Simulation summary

triclinic Pt2PbO4 (space group P-1), r²SCAN geometry, a < b < c setting by HSE06 + Boltzmann transport with a constant mean free path (remark: the same calculation in r2SCAN missed its lab check; so anisotropic that a polycrystal's value can lie far from the mean) → ordinary weak-field Hall coefficient at 295 K (negative if electron-like) (averaged over directions) 1.02 ×10⁻¹⁰ m³/C
tetragonal Ga5Mg2 (space group I4/mmm), relaxed using the r2SCAN functional by r²SCAN + Boltzmann transport with a constant mean free path (remark: this method missed its lab check; a component's sign depends on the scattering that is assumed) → ordinary weak-field Hall coefficient at 295 K (negative if electron-like) (field along a) 4.84 ×10⁻¹⁰ m³/C, ordinary weak-field Hall coefficient at 295 K (negative if electron-like) (field along c) -0.501 ×10⁻¹⁰ m³/C, ordinary weak-field Hall coefficient at 295 K (negative if electron-like) (averaged over directions) 3.06 ×10⁻¹⁰ m³/C
orthorhombic Ga2NiSc (space group Cmcm), r²SCAN geometry, a < c < b setting by LAK + Boltzmann transport with a constant relaxation time (remark: the same calculation in r2SCAN missed its lab check on Hall coefficients for a constant mean free path) → ordinary weak-field Hall coefficient at 295 K (negative if electron-like) (field along a) 0.284 ×10⁻¹⁰ m³/C, ordinary weak-field Hall coefficient at 295 K (negative if electron-like) (field along b) 4.86 ×10⁻¹⁰ m³/C, ordinary weak-field Hall coefficient at 295 K (negative if electron-like) (field along c) 3.42 ×10⁻¹⁰ m³/C, ordinary weak-field Hall coefficient at 295 K (negative if electron-like) (averaged over directions) 2.85 ×10⁻¹⁰ m³/C
rock-salt LaSb (space group Fm-3m), relaxed using the r2SCAN functional by r²SCAN + Boltzmann transport with a constant mean free path (remark: this method missed its lab check; without dispersion, so weakly bound layers or chains may lie too far apart; its Fermi surface is small, so slight doping could change this greatly; the bands' parts of the mean Hall coefficient nearly cancel, so unequal scattering could change even its sign) → ordinary weak-field Hall coefficient at 295 K (negative if electron-like) -96.9 ×10⁻¹⁰ m³/C
orthorhombic Al3La2Ge4 (space group Cmce), r²SCAN geometry, a < c < b setting by r²SCAN + spin-orbit coupling + Boltzmann transport with a constant mean free path (remark: the same calculation in r2SCAN missed its lab check; the mean Hall coefficient's sign depends on the scattering that is assumed; so anisotropic that a polycrystal's value can lie far from the mean) → ordinary weak-field Hall coefficient at 295 K (negative if electron-like) (field along a) -4.00 ×10⁻¹⁰ m³/C, ordinary weak-field Hall coefficient at 295 K (negative if electron-like) (field along b) 3.66 ×10⁻¹⁰ m³/C, ordinary weak-field Hall coefficient at 295 K (negative if electron-like) (field along c) -4.18 ×10⁻¹⁰ m³/C, ordinary weak-field Hall coefficient at 295 K (negative if electron-like) (averaged over directions) -1.51 ×10⁻¹⁰ m³/C
cubic Cu (space group Fm-3m), relaxed using the r2SCAN functional by PBEsol + Boltzmann transport with a constant mean free path (remark: the same calculation in r2SCAN missed its lab check) → ordinary weak-field Hall coefficient at 295 K (negative if electron-like) -0.358 ×10⁻¹⁰ m³/C
NbIr3 (space group Pm-3m), r2SCAN structure by PBEsol + Boltzmann transport with a constant mean free path (remark: the same calculation in r2SCAN missed its lab check) → ordinary weak-field Hall coefficient at 295 K (negative if electron-like) 1.03 ×10⁻¹⁰ m³/C
L12 Rh3Ta, relaxed using the r2SCAN functional by r²SCAN + Boltzmann transport with a constant relaxation time (remark: this method missed its lab check on Hall coefficients for a constant mean free path) → ordinary weak-field Hall coefficient at 295 K (negative if electron-like) 2.87 ×10⁻¹⁰ m³/C
orthorhombic Ni2Si, r²SCAN geometry, b < a < c setting by LAK + Boltzmann transport with a constant mean free path (remark: the same calculation in r2SCAN missed its lab check; the mean Hall coefficient's sign depends on the scattering that is assumed) → ordinary weak-field Hall coefficient at 295 K (negative if electron-like) (field along a) -0.252 ×10⁻¹⁰ m³/C, ordinary weak-field Hall coefficient at 295 K (negative if electron-like) (field along b) -2.01 ×10⁻¹⁰ m³/C, ordinary weak-field Hall coefficient at 295 K (negative if electron-like) (field along c) 0.190 ×10⁻¹⁰ m³/C, ordinary weak-field Hall coefficient at 295 K (negative if electron-like) (averaged over directions) -0.691 ×10⁻¹⁰ m³/C
Al6Re (space group Cmcm), r2SCAN structure, axes b < a < c by PBEsol + Boltzmann transport with a constant relaxation time (remark: the same calculation in r2SCAN missed its lab check on Hall coefficients for a constant mean free path; the mean Hall coefficient's sign depends on the scattering that is assumed; so anisotropic that a polycrystal's value can lie far from the mean) → ordinary weak-field Hall coefficient at 295 K (negative if electron-like) (field along a) 0.682 ×10⁻¹⁰ m³/C, ordinary weak-field Hall coefficient at 295 K (negative if electron-like) (field along b) 1.13 ×10⁻¹⁰ m³/C, ordinary weak-field Hall coefficient at 295 K (negative if electron-like) (field along c) 0.844 ×10⁻¹⁰ m³/C, ordinary weak-field Hall coefficient at 295 K (negative if electron-like) (averaged over directions) 0.886 ×10⁻¹⁰ m³/C
B2 RuSc, relaxed using the r2SCAN functional by r²SCAN + spin-orbit coupling + Boltzmann transport with a constant relaxation time (remark: the same calculation in r2SCAN missed its lab check on Hall coefficients for a constant mean free path) → ordinary weak-field Hall coefficient at 295 K (negative if electron-like) 0.469 ×10⁻¹⁰ m³/C
RbTe6 (space group C2/c), r2SCAN structure, axes b < a < c by PBEsol + Boltzmann transport with a constant mean free path (remark: the same calculation in r2SCAN missed its lab check; without dispersion, so weakly bound layers or chains may lie too far apart; so anisotropic that a polycrystal's value can lie far from the mean; numerically unsure, as it hardly conducts in one direction) → ordinary weak-field Hall coefficient at 295 K (negative if electron-like) (averaged over directions) 104 ×10⁻¹⁰ m³/C
hexagonal InAuY (space group P-62m), relaxed using the r2SCAN functional by r²SCAN + Boltzmann transport with a constant mean free path (remark: this method missed its lab check; so anisotropic that a polycrystal's value can lie far from the mean) → ordinary weak-field Hall coefficient at 295 K (negative if electron-like) (field along a) 3.21 ×10⁻¹⁰ m³/C, ordinary weak-field Hall coefficient at 295 K (negative if electron-like) (field along c) 46.6 ×10⁻¹⁰ m³/C, ordinary weak-field Hall coefficient at 295 K (negative if electron-like) (averaged over directions) 17.7 ×10⁻¹⁰ m³/C
Pd5GaAs (space group P4/mmm), r2SCAN structure by r²SCAN + Boltzmann transport with a constant mean free path (remark: this method missed its lab check; the bands' parts of the mean Hall coefficient nearly cancel, so unequal scattering could change even its sign) → ordinary weak-field Hall coefficient at 295 K (negative if electron-like) (field along a) 2.25 ×10⁻¹⁰ m³/C, ordinary weak-field Hall coefficient at 295 K (negative if electron-like) (field along c) 0.821 ×10⁻¹⁰ m³/C, ordinary weak-field Hall coefficient at 295 K (negative if electron-like) (averaged over directions) 1.77 ×10⁻¹⁰ m³/C
orthorhombic Pb5Rh4 (space group Fmmm), r²SCAN geometry, a < b < c setting by PBEsol + Boltzmann transport with a constant relaxation time (remark: the same calculation in r2SCAN missed its lab check on Hall coefficients for a constant mean free path; a component's sign depends on the scattering that is assumed) → ordinary weak-field Hall coefficient at 295 K (negative if electron-like) (field along a) -1.16 ×10⁻¹⁰ m³/C, ordinary weak-field Hall coefficient at 295 K (negative if electron-like) (field along b) 3.15 ×10⁻¹⁰ m³/C, ordinary weak-field Hall coefficient at 295 K (negative if electron-like) (field along c) 3.13 ×10⁻¹⁰ m³/C, ordinary weak-field Hall coefficient at 295 K (negative if electron-like) (averaged over directions) 1.71 ×10⁻¹⁰ m³/C
hexagonal V2CAs (space group P63/mmc), relaxed using the r2SCAN functional by r²SCAN + Boltzmann transport with a constant mean free path (remark: this method missed its lab check) → ordinary weak-field Hall coefficient at 295 K (negative if electron-like) (field along a) -0.818 ×10⁻¹⁰ m³/C, ordinary weak-field Hall coefficient at 295 K (negative if electron-like) (field along c) -2.93 ×10⁻¹⁰ m³/C, ordinary weak-field Hall coefficient at 295 K (negative if electron-like) (averaged over directions) -1.52 ×10⁻¹⁰ m³/C
Y3Tl5 (space group Cmcm), r2SCAN structure, axes b < a < c by r²SCAN + spin-orbit coupling + Boltzmann transport with a constant mean free path (remark: the same calculation in r2SCAN missed its lab check; a component's sign depends on the scattering that is assumed) → ordinary weak-field Hall coefficient at 295 K (negative if electron-like) (field along a) -0.003 ×10⁻¹⁰ m³/C, ordinary weak-field Hall coefficient at 295 K (negative if electron-like) (field along b) -5.22 ×10⁻¹⁰ m³/C, ordinary weak-field Hall coefficient at 295 K (negative if electron-like) (field along c) -0.809 ×10⁻¹⁰ m³/C, ordinary weak-field Hall coefficient at 295 K (negative if electron-like) (averaged over directions) -2.01 ×10⁻¹⁰ m³/C
cubic Pd3SrO4 (space group Pm-3n), relaxed using the r2SCAN functional by LAK + Boltzmann transport with a constant relaxation time (remark: the same calculation in r2SCAN missed its lab check on Hall coefficients for a constant mean free path; it has a gap, or nearly one, in some functional, so may be no metal) → ordinary weak-field Hall coefficient at 295 K (negative if electron-like) 35.2 ×10⁻¹⁰ m³/C
tetragonal Hf3Te2 (space group I4/mmm), relaxed using the r2SCAN functional by LAK + Boltzmann transport with a constant mean free path (remark: the same calculation in r2SCAN missed its lab check; without dispersion, so weakly bound layers or chains may lie too far apart; so anisotropic that a polycrystal's value can lie far from the mean) → ordinary weak-field Hall coefficient at 295 K (negative if electron-like) (field along a) 6.81 ×10⁻¹⁰ m³/C, ordinary weak-field Hall coefficient at 295 K (negative if electron-like) (field along c) -3.82 ×10⁻¹⁰ m³/C, ordinary weak-field Hall coefficient at 295 K (negative if electron-like) (averaged over directions) 3.27 ×10⁻¹⁰ m³/C
CaPt5 (space group P6/mmm), r2SCAN structure by PBEsol + Boltzmann transport with a constant relaxation time (remark: the same calculation in r2SCAN missed its lab check on Hall coefficients for a constant mean free path; the mean Hall coefficient's sign depends on the scattering that is assumed) → ordinary weak-field Hall coefficient at 295 K (negative if electron-like) (field along a) 0.756 ×10⁻¹⁰ m³/C, ordinary weak-field Hall coefficient at 295 K (negative if electron-like) (field along c) 1.95 ×10⁻¹⁰ m³/C, ordinary weak-field Hall coefficient at 295 K (negative if electron-like) (averaged over directions) 1.16 ×10⁻¹⁰ m³/C
monoclinic Sn7Cu2Ca6 (space group C2/m), crystal structure from r²SCAN, cell edges b, c, a in order of increasing length by HSE06 + Boltzmann transport with a constant relaxation time (remark: the same calculation in r2SCAN missed its lab check on Hall coefficients for a constant mean free path; so anisotropic that a polycrystal's value can lie far from the mean; numerically unsure, as it hardly conducts in one direction) → ordinary weak-field Hall coefficient at 295 K (negative if electron-like) (averaged over directions) 7.89 ×10⁻¹⁰ m³/C
YNi2P2 (space group I4/mmm), r2SCAN structure by r²SCAN + spin-orbit coupling + Boltzmann transport with a constant mean free path (remark: the same calculation in r2SCAN missed its lab check) → ordinary weak-field Hall coefficient at 295 K (negative if electron-like) (field along a) 2.72 ×10⁻¹⁰ m³/C, ordinary weak-field Hall coefficient at 295 K (negative if electron-like) (field along c) 3.35 ×10⁻¹⁰ m³/C, ordinary weak-field Hall coefficient at 295 K (negative if electron-like) (averaged over directions) 2.93 ×10⁻¹⁰ m³/C
BaNi2P2 (space group I4/mmm), r2SCAN structure by HSE06 + Boltzmann transport with a constant mean free path (remark: the same calculation in r2SCAN missed its lab check; a component's sign depends on the scattering that is assumed; so anisotropic that a polycrystal's value can lie far from the mean) → ordinary weak-field Hall coefficient at 295 K (negative if electron-like) (field along a) -1.25 ×10⁻¹⁰ m³/C, ordinary weak-field Hall coefficient at 295 K (negative if electron-like) (field along c) 0.368 ×10⁻¹⁰ m³/C, ordinary weak-field Hall coefficient at 295 K (negative if electron-like) (averaged over directions) -0.713 ×10⁻¹⁰ m³/C
hexagonal Ti6Si2B (space group P-62m), relaxed using the r2SCAN functional by HSE06 + Boltzmann transport with a constant relaxation time (remark: the same calculation in r2SCAN missed its lab check on Hall coefficients for a constant mean free path; so anisotropic that a polycrystal's value can lie far from the mean) → ordinary weak-field Hall coefficient at 295 K (negative if electron-like) (field along a) 1.68 ×10⁻¹⁰ m³/C, ordinary weak-field Hall coefficient at 295 K (negative if electron-like) (field along c) 11.0 ×10⁻¹⁰ m³/C, ordinary weak-field Hall coefficient at 295 K (negative if electron-like) (averaged over directions) 4.80 ×10⁻¹⁰ m³/C
Nb2CS MAX phase (space group P63/mmc), r2SCAN structure by HSE06 + Boltzmann transport with a constant relaxation time (remark: the same calculation in r2SCAN missed its lab check on Hall coefficients for a constant mean free path; a component's sign depends on the scattering that is assumed; so anisotropic that a polycrystal's value can lie far from the mean) → ordinary weak-field Hall coefficient at 295 K (negative if electron-like) (field along a) 0.350 ×10⁻¹⁰ m³/C, ordinary weak-field Hall coefficient at 295 K (negative if electron-like) (field along c) 1.34 ×10⁻¹⁰ m³/C, ordinary weak-field Hall coefficient at 295 K (negative if electron-like) (averaged over directions) 0.682 ×10⁻¹⁰ m³/C
cubic AlPd (space group P213), relaxed using the r2SCAN functional by HSE06 + Boltzmann transport with a constant mean free path (remark: the same calculation in r2SCAN missed its lab check) → ordinary weak-field Hall coefficient at 295 K (negative if electron-like) 7.21 ×10⁻¹⁰ m³/C
Au2Be (space group I4/mmm), r2SCAN structure by PBEsol + Boltzmann transport with a constant mean free path (remark: the same calculation in r2SCAN missed its lab check; the mean Hall coefficient's sign depends on the scattering that is assumed) → ordinary weak-field Hall coefficient at 295 K (negative if electron-like) (field along a) -0.396 ×10⁻¹⁰ m³/C, ordinary weak-field Hall coefficient at 295 K (negative if electron-like) (field along c) 0.349 ×10⁻¹⁰ m³/C, ordinary weak-field Hall coefficient at 295 K (negative if electron-like) (averaged over directions) -0.148 ×10⁻¹⁰ m³/C
tetragonal Cd4Pt2Sr (space group P42/mnm), relaxed using the r2SCAN functional by PBEsol + Boltzmann transport with a constant mean free path (remark: the same calculation in r2SCAN missed its lab check; a component's sign depends on the scattering that is assumed) → ordinary weak-field Hall coefficient at 295 K (negative if electron-like) (field along a) 0.610 ×10⁻¹⁰ m³/C, ordinary weak-field Hall coefficient at 295 K (negative if electron-like) (field along c) -0.381 ×10⁻¹⁰ m³/C, ordinary weak-field Hall coefficient at 295 K (negative if electron-like) (averaged over directions) 0.279 ×10⁻¹⁰ m³/C
D022 VNi3 (space group I4/mmm), r2SCAN structure by LAK + Boltzmann transport with a constant relaxation time (remark: the same calculation in r2SCAN missed its lab check on Hall coefficients for a constant mean free path; a component's sign depends on the scattering that is assumed) → ordinary weak-field Hall coefficient at 295 K (negative if electron-like) (field along a) 1.41 ×10⁻¹⁰ m³/C, ordinary weak-field Hall coefficient at 295 K (negative if electron-like) (field along c) 4.74 ×10⁻¹⁰ m³/C, ordinary weak-field Hall coefficient at 295 K (negative if electron-like) (averaged over directions) 2.52 ×10⁻¹⁰ m³/C
hexagonal PtZr6Sb2 (space group P-62m), relaxed using the r2SCAN functional by r²SCAN + spin-orbit coupling + Boltzmann transport with a constant mean free path (remark: the same calculation in r2SCAN missed its lab check; so anisotropic that a polycrystal's value can lie far from the mean) → ordinary weak-field Hall coefficient at 295 K (negative if electron-like) (field along a) -0.013 ×10⁻¹⁰ m³/C, ordinary weak-field Hall coefficient at 295 K (negative if electron-like) (field along c) 21.4 ×10⁻¹⁰ m³/C, ordinary weak-field Hall coefficient at 295 K (negative if electron-like) (averaged over directions) 7.13 ×10⁻¹⁰ m³/C
orthorhombic SrLiGe2 (space group Pnma), r²SCAN geometry, b < a < c setting by r²SCAN + spin-orbit coupling + Boltzmann transport with a constant mean free path (remark: the same calculation in r2SCAN missed its lab check; a component's sign depends on the scattering that is assumed; so anisotropic that a polycrystal's value can lie far from the mean) → ordinary weak-field Hall coefficient at 295 K (negative if electron-like) (field along a) -5.89 ×10⁻¹⁰ m³/C, ordinary weak-field Hall coefficient at 295 K (negative if electron-like) (field along b) -7.54 ×10⁻¹⁰ m³/C, ordinary weak-field Hall coefficient at 295 K (negative if electron-like) (field along c) -0.846 ×10⁻¹⁰ m³/C, ordinary weak-field Hall coefficient at 295 K (negative if electron-like) (averaged over directions) -4.76 ×10⁻¹⁰ m³/C
Sc2Ni (space group Fd-3m), r2SCAN structure by r²SCAN + Boltzmann transport with a constant mean free path (remark: this method missed its lab check; the bands' parts of the mean Hall coefficient nearly cancel, so unequal scattering could change even its sign) → ordinary weak-field Hall coefficient at 295 K (negative if electron-like) 1.71 ×10⁻¹⁰ m³/C